{"formula": "GaIn₅Se₆", "case": "two-dimensional structure, -1.5% in-plane biaxial strain", "xc": "PBEsol", "remark": "doubtful", "conduction band minimum below the vacuum level [eV]": 4.21}